Calculated properties

Crystal; Theory; Remark; ΔG of adsorption at 200 °C and a pressure of 10 Pa, harmonic adsorbate model [eV]; ΔG of adsorption at 300 °C and a pressure of 10 Pa, harmonic adsorbate model [eV]; ΔG of adsorption at 400 °C and a pressure of 10 Pa, harmonic adsorbate model [eV]
Al(C2H5)2Cl adsorbed on the Al-terminated Al3Ta(110) surface; rev-vdW-DF2; "this method missed its lab check on binding energies; some starts fell apart, so it may be short-lived"; -0.28; 0.01; 0.29